Simulation summary

With MACE-MPA-0 (machine-learned potential), we obtain for tetragonal NaBiOTe in P4/nmm a formation energy of -0.9 eV per atom.
Calculations on tetragonal VMo₂B₂ in P4/mbm with DFT (PBEsol) yield a formation energy of -0.6 eV per atom.
With DFT (PBEsol), we obtain for orthorhombic Y₃Au₂ in Cmmm a formation energy of -0.7 eV per atom.
With TM, we obtain for Sr3Sc4O9 in R-3m a formation energy of -3.3 eV per atom.
Calculations on stannite copper zinc silicon selenide with DFT (PBEsol) yield a formation energy of -0.4 eV per atom.
With hybrid DFT (HSE06), we obtain for orthorhombic Pd₄Si in Cmmm a formation energy of -0.6 eV per atom.
Calculations on 2H-ScCuO₂ in P6₃/mmc with MACE-MPA-0 (machine-learned potential) yield a formation energy of -2.5 eV per atom.
Calculations on orthorhombic ScAlO₃ (scandium aluminate) in Pmc2₁ with vdW-DF-cx (remark: doubtful: it includes the strain energy of another functional's geometry) yield a formation energy of -3.5 eV per atom.
With DFT-LDA, we obtain for Cd2OTe in Pnma (remark: doubtful: it includes the strain energy of another functional's geometry) a formation energy of -0.7 eV per atom.
With hybrid DFT (HSE06), we obtain for rhombohedral VSnO₂ in R3̄m a formation energy of -1.9 eV per atom.
With rSCAN, we obtain for monoclinic Pt₂P₃N in P2₁ (remark: doubtful: it includes the strain energy of another functional's geometry) a formation energy of -0.4 eV per atom.
With DFT-LDA, we obtain for rhombohedral CuGePO in R3m a formation energy of -0.5 eV per atom.
With DFT (r2SCAN), we obtain for monoclinic Lu₂C₃N₆ in C2/m a formation energy of -0.9 eV per atom.
Calculations on rhombohedral LaFeAl₄Ge₂ in R3̄m with DFT (PBEsol) yield a formation energy of -0.3 eV per atom.
With DFT (PBEsol), we obtain for chalcopyrite silver aluminum telluride a formation energy of -0.3 eV per atom.
Calculations on tetragonal MgAl₂S₄ (magnesium thioaluminate) in P4̄2m with DFT (PBEsol) yield a formation energy of -1.2 eV per atom.